{"formula": "clean C54 TiSi₂(001) surface", "case": "C atom (bonded to H and 2 C; one of 2 alike) of intact adsorbed HfCp(NMe2)3, coverage = 0.64/nm2", "xc": "RPBE ΔSCF on r2SCAN+rVV10 geometries", "remark": "its lab check passed, but had no case like this; the thin slab distorts; the surface is metastable, as it has a lower form; partly dissociated, with a bond stretched by over 18%", "C 1s binding energy (referenced to the Fermi level, calibrated to one measured line) [eV]": 284.24}
{"formula": "bare NiSi (010) substrate (Pnma axes, b < a, c)", "case": "C atom (in C4F5; bonded to 2 F and C) of reacted hexafluorobutadiene (split into C4F5 (on Ni and Si) and F (on Si)), coverage = 0.89/nm2", "xc": "RPBE ΔSCF on r2SCAN+rVV10 geometries", "remark": "its lab check passed, but had no case like this; the thin slab distorts; the surface is metastable, as it has a lower form; other products may be lower", "C 1s binding energy (referenced to the Fermi level, calibrated to one measured line) [eV]": 287.22}
{"formula": "non-crystalline SiO₂ carrying 4.1 OH per nm² of surface", "case": "C atom (in C12H33HfN4; bonded to 2 H, N and C; C-N 1.48 Å, C-C 1.52 Å) of reacted Hf(NEtMe)4 (turned into C12H33HfN4 (with H from the slab, on O)), coverage = 0.69/nm2", "xc": "r2SCAN ΔSCF on r2SCAN+rVV10 geometries", "remark": "its lab check passed, but had no case like this; one small patch, and a learned potential made the glass; the surface is metastable, as it has a lower form; other products may be lower", "binding energy E_b of the carbon 1s level with respect to the vacuum level of the surface without adsorbates (calibrated to one measured line) [eV]": 290.86}
{"formula": "(1̄11)-oriented monoclinic HfO₂ after surface hydroxylation (2.3 × 10¹⁴ terminal and 2.3 × 10¹⁴ bridging OH groups/cm²)", "case": "C atom (in C3H5O2; bonded to 2 H and 2 C) of reacted EtCOOH (split into C3H5O2 (on Hf) and H (on O)), coverage = 0.76/nm2", "xc": "PBEsol ΔSCF on r2SCAN+rVV10 geometries", "remark": "its lab check passed, but had no case like this; other products may be lower", "binding energy E_b of the carbon 1s level with respect to the vacuum level of the surface without adsorbates (calibrated to one measured line) [eV]": 290.56}
{"formula": "(2×2) phase of fcc-site O on Ir(111) at 1/4 ML coverage", "case": "C atom (bonded to H, 2 C and Pt; one of 3 alike) of intact adsorbed Pt(MeCp)Me3, coverage = 0.98/nm2", "xc": "PBEsol ΔSCF on r2SCAN+rVV10 geometries", "remark": "its lab check passed, but had no case like this", "C 1s binding energy (referenced to the Fermi level, calibrated to one measured line) [eV]": 284.54}
{"formula": "pristine NiAl (110) facet", "case": "C atom (in C2H6Ga; bonded to 3 H and Ga; one of 2 alike) of reacted GaMe3 (split into C2H6Ga (on Ni) and CH3 (on Al and Ni)), coverage = 1.08/nm2", "xc": "RPBE ΔSCF on r2SCAN+rVV10 geometries", "remark": "its lab check passed, but had no case like this; other products may be lower", "C 1s binding energy (referenced to the Fermi level, calibrated to one measured line) [eV]": 283.35}
{"formula": "gaseous bis(ethylcyclopentadienyl)ruthenium (Ru(EtCp)2)", "case": "C atom (bonded to H, 2 C and Ru; the lower in binding energy of 2 such; one of 4 alike), isolated molecule", "xc": "RPBE ΔSCF on r2SCAN+rVV10 geometries", "remark": "its lab check passed, but lacked some of these elements", "vacuum-referenced C 1s core-level binding energy calibrated against one experimental peak [eV]": 289.69, "XPS chemical shift of C 1s vs. C bonded to 4 H in CH₄(g) [eV]": -1.15}
{"formula": "AlN(10-10), with one NH2 on each top Al and one H on each top N", "case": "C atom (in C6H18HfN3; bonded to 3 H and N; one of 6 alike) of the adsorbed product of the step N-H* + Hf(NMe2)4 → N-Hf(NMe2)3* + HNMe2, coverage 1.08 per nm²", "xc": "r2SCAN ΔSCF on r2SCAN+rVV10 geometries", "remark": "its lab check passed, but had no case like this; the product may have lower forms", "binding energy E_b of the carbon 1s level with respect to the vacuum level of the surface without adsorbates (calibrated to one measured line) [eV]": 289.44}
{"formula": "bare Ru(0001) surface", "case": "C atom (bonded to 2 H, and to 3 Ru of the surface) of intact adsorbed CH2, coverage = 0.99/nm2", "xc": "r2SCAN ΔSCF on r2SCAN+rVV10 geometries", "C 1s binding energy (referenced to the Fermi level, calibrated to one measured line) [eV]": 283.50}
{"formula": "hydroxylated m-ZrO₂(1̄11) at a bridging OH coverage of 4.5 nm⁻²", "case": "C atom (in C6H17N2OZr; bonded to 3 H and N; one of 2 alike) of the adsorbed product of the step O-Zr(NEtMe)3* + H2O → O-Zr(NEtMe)2(OH)* + HNEtMe (earlier: Zr(NEtMe)4 binds at O-H and loses NEtMe as HNEtMe), coverage = 0.75/nm2", "xc": "PBEsol ΔSCF on r2SCAN+rVV10 geometries", "remark": "its lab check passed, but had no case like this; the product may have lower forms", "binding energy E_b of the carbon 1s level with respect to the vacuum level of the surface without adsorbates (calibrated to one measured line) [eV]": 290.11}
{"formula": "silicon (100) surface in the 2×1 reconstruction with one chlorine atom bonded to each dimer atom", "case": "C atom (in C4H10AlO; bonded to H, O and 2 C) of reacted AlMe2(OiPr) (split into C4H10AlClO (with Cl from the slab, with no bond to the surface) and CH3 (on Si)), coverage = 0.85/nm2", "xc": "r2SCAN ΔSCF on r2SCAN+rVV10 geometries", "remark": "its lab check passed, but had no case like this; other products may be lower", "binding energy E_b of the carbon 1s level with respect to the vacuum level of the surface without adsorbates (calibrated to one measured line) [eV]": 291.15}
{"formula": "gaseous triphenylbismuth (BiPh3)", "case": "C atom (bonded to H and 2 C; the 2nd highest in binding energy of 3 such; one of 6 alike), free molecule", "xc": "r2SCAN ΔSCF on r2SCAN+rVV10 geometries", "remark": "its lab check passed, but lacked some of these elements", "vacuum-referenced C 1s core-level binding energy calibrated against one experimental peak [eV]": 289.89, "XPS chemical shift of C 1s vs. C bonded to 4 H in CH₄(g) [eV]": -0.95, "initial-state part of BE(C 1s) − BE(1s of C bonded to 4 H in CH₄ gas) [eV]": 0.73, "final-state component ΔE_final of the C 1s shift from C bonded to 4 H in CH₄ gas [eV]": -1.68}
{"formula": "bare Mo(110) surface", "case": "C atom (bonded to H, 2 C and Ru, and to Mo of the surface; one of 2 alike) of intact adsorbed RuCp2, coverage = 0.89/nm2", "xc": "RPBE ΔSCF on r2SCAN+rVV10 geometries", "remark": "its lab check passed, but had no case like this; partly dissociated, with a bond stretched by over 18%", "C 1s binding energy (referenced to the Fermi level, calibrated to one measured line) [eV]": 284.34}
{"formula": "bare Cu(111) surface", "case": "C atom (in CO; bonded to O, and to 3 Cu of the surface) of reacted tricarbonyl(1,3-cyclohexadiene)ruthenium (split into C8H8O2Ru (on Cu) and CO (on Cu)), coverage = 1.14/nm2", "xc": "RPBE ΔSCF on r2SCAN+rVV10 geometries", "remark": "its lab check passed, but had no case like this; other products may be lower", "C 1s binding energy (referenced to the Fermi level, calibrated to one measured line) [eV]": 285.54}
{"formula": "hydroxylated wurtzite ZnO(0001), with 5.6 bridging OH per nm²", "case": "C atom (in C2H6Ga; bonded to 3 H and Ga; one of 2 alike) of reacted GaMe3 (split into C2H6Ga (on O) and CH3 (on Zn)), coverage 0.92 per nm²", "xc": "PBEsol ΔSCF on r2SCAN+rVV10 geometries", "remark": "its lab check passed, but had no case like this; the slab has an unscreened polarization field; the slab's own field lowers the top's lines by roughly 0.2 eV against the substrate's; other products may be lower", "binding energy E_b of the carbon 1s level with respect to the vacuum level of the surface without adsorbates (calibrated to one measured line) [eV]": 287.37}
{"formula": "bare GaN(10-10)", "case": "C atom (in CH3O; bonded to 3 H and O) of reacted MeOH (split into CH3O (on Ga) and H (on N)), coverage 1.01 per nm²", "xc": "HSE06 ΔSCF on r2SCAN+rVV10 geometries", "remark": "its lab check passed, but had no case like this; other products may be lower", "binding energy E_b of the carbon 1s level with respect to the vacuum level of the surface without adsorbates (calibrated to one measured line) [eV]": 290.23}
{"formula": "bare α-Al2O3(0001)", "case": "C atom (bonded to 2 C and F; one of 2 alike) of intact adsorbed hexafluorobutadiene, coverage 0.73 per nm²", "xc": "r2SCAN ΔSCF on r2SCAN+rVV10 geometries", "remark": "its lab check passed, but had no case like this", "binding energy E_b of the carbon 1s level with respect to the vacuum level of the surface without adsorbates (calibrated to one measured line) [eV]": 292.13}
{"formula": "bare W(110)", "case": "C atom (in C3H7Si; bonded to 3 H and C) of reacted Si(nPr)Cl3 (split into C3H7Si (on W) and 3 × Cl (on W)), coverage 0.88 per nm²", "xc": "r2SCAN ΔSCF on r2SCAN+rVV10 geometries", "remark": "its lab check passed, but had no case like this; other products may be lower; a charge-transfer final state, so the main line may lie higher", "C 1s binding energy (referenced to the Fermi level, calibrated to one measured line) [eV]": 284.51}
{"formula": "gaseous tris(isopropylcyclopentadienyl)lanthanum (La(iPrCp)3)", "case": "C atom (bonded to H, 2 C and La; C-C 1.41 Å, C-La 2.85 Å; one of 6 alike), free molecule", "xc": "HSE06 ΔSCF on r2SCAN+rVV10 geometries", "remark": "its lab check passed, but lacked some of these elements", "vacuum-referenced C 1s core-level binding energy calibrated against one experimental peak [eV]": 289.23, "XPS chemical shift of C 1s vs. C bonded to 4 H in CH₄(g) [eV]": -1.61}
{"formula": "pristine MgO (100) facet", "case": "C atom (bonded to 3 H and N; one of 2 alike) of intact adsorbed HNMe2, coverage = 0.71/nm2", "xc": "PBEsol ΔSCF on r2SCAN+rVV10 geometries", "binding energy E_b of the carbon 1s level with respect to the vacuum level of the surface without adsorbates (calibrated to one measured line) [eV]": 290.84}
{"formula": "bare Al(111) surface", "case": "C atom (in C8H10O2Ru; bonded to 3 C and Ru; one of 2 alike) of the adsorbed product of the step Ru(dmbd)(CO)3 → Ru(dmbd)(CO)2* + CO* (dmbd = 2,3-dimethylbutadiene), coverage = 0.91/nm2", "xc": "PBEsol ΔSCF on r2SCAN+rVV10 geometries", "remark": "its lab check passed, but had no case like this; the product may have lower forms", "C 1s binding energy (referenced to the Fermi level, calibrated to one measured line) [eV]": 285.25}
{"formula": "clean CoSi₂(111) surface with Si–Co–Si trilayer termination", "case": "C atom (bonded to 2 F, and to Si and Co of the surface) of intact adsorbed CF2, coverage = 0.91/nm2", "xc": "r2SCAN ΔSCF on r2SCAN+rVV10 geometries", "remark": "its lab check passed, but had no case like this; at best metastable, as a reacted form is lower", "C 1s binding energy (referenced to the Fermi level, calibrated to one measured line) [eV]": 286.55}
{"formula": "gaseous tricarbonyl(2,3-dimethylbutadiene)ruthenium (Ru(dmbd)(CO)3)", "case": "C atom (bonded to 3 H and C; one of 2 alike), free molecule", "xc": "RPBE ΔSCF on r2SCAN+rVV10 geometries", "remark": "its lab check passed, but lacked some of these elements", "vacuum-referenced C 1s core-level binding energy calibrated against one experimental peak [eV]": 290.82, "XPS chemical shift of C 1s vs. C bonded to 4 H in CH₄(g) [eV]": -0.02}
{"formula": "bare Rh(111) surface", "case": "C atom (bonded to H, 2 C and Co; one of 5 alike) of intact adsorbed CoCp(CO)2, coverage = 1.01/nm2", "xc": "RPBE ΔSCF on r2SCAN+rVV10 geometries", "remark": "its lab check passed, but had no case like this; at best metastable, as a reacted form is lower", "C 1s binding energy (referenced to the Fermi level, calibrated to one measured line) [eV]": 284.13}